Calculated properties

1. SnSi7 [P-43m], on the lattice of GeSi7: GFN1-xTB (tight binding) bulk modulus 100 GPa